Calculated properties

| formula | symmetry | case | theory | remark | result |
|---|---|---|---|---|---|
| Au2Ag3 | Fdd2 | (010) surface, 10.5 Å film | DFT-r2SCAN | doubtful: a label or description may not fit the structure that was computed | density of states within about 0.2 eV of the Fermi level 0.276 states/eV per atom |
| Pd₆Cu₅Ge (palladium copper germanide) | - | thin film exposing the (010) face, roughly 13 angstroms thick, using the ordered phase's crystallographic axes, outermost copper atoms replaced by silver | DFT-r2SCAN | doubtful | density of states within about 0.2 eV of the Fermi level 0.241 states/eV per atom |
| MgZrSb2 | P-3m1 | (10-10) surface, 14.1 Å film | DFT (LDA) | - | density of states within about 0.2 eV of the Fermi level 0.353 states/eV per atom |
| ordered Hf₀.₅Ti₁.₅CN | No. 99 | - | DFT-PBEsol | - | density of states within about 0.2 eV of the Fermi level 0.278 states/eV per atom; shear modulus (Hill average) 202.4 GPa; Young's modulus (Hill average) 486.1 GPa; elastic constant C11 518.6 GPa; elastic constant C12 162.4 GPa; elastic constant C13 117.3 GPa |
| LaPdGeN | P4/nmm | (100) surface, 3.9 Å film | vdW-DF-cx | doubtful | density of states within about 0.2 eV of the Fermi level 0.384 states/eV per atom |
| Sc-Rh-Au compound Sc₃RhAu₂ | No. 123 | - | DFT-HSE06 | doubtful | density of states within about 0.2 eV of the Fermi level 0.447 states/eV per atom |
| La-Y-Ag compound La₅YAg₄ | No. 123 | (1 0 1) surface, 11.0 Å thin film | DFT-PBEsol | - | density of states within about 0.2 eV of the Fermi level 1.333 states/eV per atom |
| Y-Pt-Al compound Y₂Pt₆Al | - | thin film exposing the (001) face, roughly 12 angstroms thick, using the ordered phase's crystallographic axes, outermost platinum atoms replaced by copper | DFT-r2SCAN | - | density of states within about 0.2 eV of the Fermi level 0.407 states/eV per atom |